We ran r2SCAN+rVV10 on the etch step (*Si)2(*SiI)SiI + HI(g) → (*Si)2SiI2 + *SiHI (HI breaking the Si-Si dimer bond) on Si(100)-(2×1) slab fully I-capped at the dimers, one I per dimer atom (in-plane supercell area: 1.18 nm2) (remark: not checked against measurements; includes the strain of a crowded layer) and found that its adsorption energy E$_{ads}$ prior to reaction, with negative values for exothermic adsorption is -0.23 eV and its reaction energy from the separated reactants to the product is 1.52 eV.
We ran ωB97M-V//r2SCAN+rVV10 on the reaction HfCl4 → HfCl3* + Cl* (dissociative adsorption) on bare rutile TiO2(110) (1.15 nm² simulation cell) (remark: not checked against measurements; sensitive to the slab's thickness) and found that its E$_{ads}$ of the unreacted molecule (negative = bound) is -2.35 eV, its reaction energy relative to the separated reactants is -1.97 eV and its reaction energy at the most stable site found, from separated reactants to product is -3.31 eV.
We ran HSE06-D3(BJ)//r2SCAN+rVV10 on the ligand transfer F* + SiCl2(CH3)2 → Cl* + SiFCl(CH3)2, which hands Cl to a top Zn atom (originally bonded to 4 F and 1 O) on fluorinated (10$\bar{1}$0)-oriented wurtzite ZnO, fluorine areal density 11.9×10¹⁴ cm⁻² (in-plane supercell area: 1.34 nm2) (remark: not checked against measurements; the surface is metastable, as it has a lower form) and found that its adsorption energy E$_{ads}$ prior to reaction, with negative values for exothermic adsorption is -0.66 eV, its reaction energy at infinite separation of both reactants and products is -1.02 eV, its reaction energy with products still adsorbed, relative to the separated reactants is -1.49 eV and its desorption energy (E$_{des}$) of the gas-phase product is 0.47 eV.
We ran RPBE//r2SCAN+rVV10 on the reaction SiH4(g) + H* → SiH3* + H2(g) (exchange with a surface group; the molecule's Si atom gives one of its own H atoms to the leaving group, and takes the surface's) at a surface Si atom at a step's edge on bilayer-stepped 4H-SiC(000$\bar{1}$):H surface (2.62 nm² simulation cell) (remark: not checked against measurements) and found that its E$_{ads}$ of the unreacted molecule (negative = bound) is 0.13 eV, its E$_{rxn}$ (separated products vs. separated reactants) is 0.52 eV, its energy change from separated reactants to products still adsorbed on the surface is 0.52 eV and its E$_{des}$ of the gaseous product is 0.00 eV.
When the etch step (*Ge)2(*GeH)SiF + HF(g) → (*Ge)2SiF2 + *GeH2 (HF breaking the Si-Ge dimer bond) on H-terminated Si$_{0.5}$Ge$_{0.5}$(100)-(2×1) surface with one H per dimer atom (one Si at the site coordinated before the step to F at 1.61 Å and Ge at 2.38, 2.39 and 2.45 Å, 1.22 nm² simulation cell) is calculated with ωB97M-V//r2SCAN+rVV10 (remark: not checked against measurements; one random arrangement of the alloy), the adsorption energy E$_{ads}$ prior to reaction, with negative values for exothermic adsorption is -0.30 eV and the reaction energy from the separated reactants to the product is -1.52 eV.
When the etch step (*N)2(*NH)Si(OH) + H2O(g) → (*N)2Si(OH)2···*NH2 (H2O adding across the Si-N back bond (to *NH), with a neighbouring group of the surface as the proton's relay) on β-phase Si$_3$N$_4$ (0001) surface functionalized with OH at 6.0 groups/nm² and NH at 6.0 groups/nm² (lateral cell size: 1.50 nm²) is calculated with RPBE//r2SCAN+rVV10 (remark: not checked against measurements; the surface is metastable, as it has a lower form), the adsorption energy ΔE$_{ads}$ of the unreacted species (more negative = more strongly bound) is -0.23 eV and the reaction energy from separated reactants to product is 1.66 eV.
We ran rev-vdW-DF2//r2SCAN+rVV10 on the ligand transfer F* + Si(CH3)4 → CH3* + SiF(CH3)3, which hands CH3 to a top Si atom (originally bonded to 3 O and 1 F) on a-SiO$_2$ with 4.1 F/nm² (in-plane supercell area: 1.45 nm2) (remark: not checked against measurements; one patch of a glass that a learned potential made) and found that its adsorption energy E$_{ads}$ prior to reaction, with negative values for exothermic adsorption is -0.41 eV, its reaction energy at infinite separation of both reactants and products is -0.25 eV, its reaction energy with products still adsorbed, relative to the separated reactants is -0.34 eV and its desorption energy (E$_{des}$) of the gas-phase product is 0.08 eV.
When the ligand transfer F* + SOCl2 → Cl* + SOFCl, which hands Cl to a top In atom (originally bonded to 3 O and 3 F) on fluorinated bixbyite In$_2$O$_3$(111) with 3.4 F/nm² (in-plane supercell area: 1.78 nm2) is calculated with ωB97M-V//r2SCAN+rVV10 (remark: not checked against measurements), the adsorption energy E$_{ads}$ prior to reaction, with negative values for exothermic adsorption is -0.98 eV, the reaction energy with products still adsorbed, relative to the separated reactants is 0.15 eV and the ΔE (separated reactants → separated products, most stable surface structure found) is -0.59 eV.
When the reaction SiHCl3(g) → SiHCl2* + Cl* (dissociative adsorption; the two halves go to the two atoms of one dimer) at whichever two nearby dimer atoms give the lowest path (bare Ge and bare Ge) on bare Ge(001)-(2×1) surface, biaxial strain −1.5% (2.48 nm² simulation cell) is calculated with rev-vdW-DF2//r2SCAN+rVV10 (remark: not checked against measurements), the E$_{ads}$ of the unreacted molecule (negative = bound) is -0.35 eV and the reaction energy relative to the separated reactants is -1.34 eV.
When the reaction N-H* + BCl3 → N-BCl2* + HCl (first ligand exchange) on AlN(10$\bar{1}$0) surface with one NH$_2$ bonded to each topmost Al atom and one H to each topmost N atom (computational cell spanning 0.93 nm^2) is calculated with RPBE//r2SCAN+rVV10 (remark: not checked against measurements), the binding energy of the reactant to the surface (negative if bound) is -0.36 eV, the energy of reaction ΔE$_r$ (reactants and products both separated) is 0.09 eV, the reaction energy ΔE at the best site sampled, with reactants and products at infinite separation is -0.05 eV, the relative energy of the adsorbed product state before desorption (separated reactants = 0) is -0.29 eV and the desorption energy E$_{des}$ of the gaseous product is 0.38 eV.
We ran ωB97M-V//r2SCAN+rVV10 on the reaction O-Hf(NEtMe)3* + H2O → O-Hf(NEtMe)2(OH)* + HNEtMe (co-reactant's ligand exchange; following O-H* + Hf(NEtMe)4 → O-Hf(NEtMe)3* + HNEtMe; the grafted Hf is bonded to two O of the surface) on m-HfO$_2$($\bar{1}$11) surface with mixed hydroxylation, 2.3 bridging and 2.3 terminal OH per nm² (1.31 nm² simulation cell) (remark: not checked against measurements) and found that its E$_{ads}$ of the unreacted molecule (negative = bound) is -1.32 eV, its E$_{rxn}$ (separated products vs. separated reactants) is -0.69 eV, its overall reaction energy at the best site found, separated reactants to separated products is -0.84 eV, its energy change from separated reactants to products still adsorbed on the surface is -0.78 eV and its E$_{des}$ of the gaseous product is 0.09 eV.
When the reaction O-H* + WF6 → O-WF5* + HF (first ligand exchange) on a-InGaZnO$_4$ with 6.9 OH/nm² (1.16 nm² simulation cell) is calculated with rev-vdW-DF2//r2SCAN+rVV10 (remark: not checked against measurements; one patch of a glass that a learned potential made; other bonds change too), the E$_{ads}$ of the unreacted molecule (negative = bound) is -1.36 eV, the E$_{rxn}$ (separated products vs. separated reactants) is -0.72 eV, the energy change from separated reactants to products still adsorbed on the surface is -1.47 eV and the E$_{des}$ of the gaseous product is 0.75 eV.